Q: What does RPBE on rescaled r2SCAN geometries give for oxygen trapped by the silicon vacancy in TiSi [Pnma] (O next to 5 Ti, including the vacancy's formation, O taken from O2 gas, removed Si referred to the pure element) (remark: not checked against measurements)?
A: The dissolution energy neglecting zero-point vibrations is -1.23 eV and the solution energy E<sub>sol</sub> with r²SCAN ZPE is -1.21 eV.